Computed values

| compound | symmetry | system | theory | remark | energy of formation [eV/atom] |
|---|---|---|---|---|---|
| Hf-Fe-Ir-Al compound HfFeIrAl | F-43m, No. 216 | - | DFT-r2SCAN | - | -0.8 |
| ScNi4Zn | F-43m | - | mBEEF | doubtful: it includes the strain energy of another functional's geometry | -0.4 |
| Sc3InSe6 | R3 | - | AM05 | doubtful: it includes the strain energy of another functional's geometry | -1.4 |
| strontium gold arsenide SrAuAs | P6_3/mmc, No. 194 | - | AM05 | - | -0.9 |
| Y-Ru-Zn compound Y3Ru2Zn | P4/mmm, No. 123 | - | DFT-PBEsol | - | -0.3 |
| barium strontium tin oxide BaSr2SnO | P4/mmm, No. 123 | - | MACE-MPA-0+D3(BJ) (machine-learned potential) | - | -1.6 |
| PdCoLa2Ge4Si2 | P4mm, No. 99 | 2/2 superlattice | PET-OMat-S (machine-learned potential) | - | -0.7 |
| Zr-Ta-Bi compound Zr2TaBi | P4/mmm, No. 123 | - | PET-MAD-S 1.6 (machine-learned potential) | - | -0.2 |
| LaGdTa2O8 | P-1 | 2 + 2 superlattice | DFT-r2SCAN | doubtful: it includes the strain energy of another functional's geometry | -3.5 |
| Sc-Ti-Cu-Al compound ScTiCuAl3 | P-6m2, No. 187 | 2/2 superlattice | DFT-r2SCAN | - | -0.4 |
| chromium zirconium tantalum carbide CrZrTaC3 | Imm2, No. 44 | - | DFT-PBEsol | - | -0.4 |
| calcium zinc cadmium phosphide Ca2ZnCdP2 | Cm, No. 8 | 1/1 superlattice | PET-OMat-S (machine-learned potential) | - | -0.7 |